When Mg₃B₄ [R3̄m] is calculated with DFT-r2SCAN, the E_form is -0.15 eV/atom. When Hf₃Hg₂C₂ [R3̄m] is calculated with DFT-r2SCAN, the E_form is -0.75 eV/atom.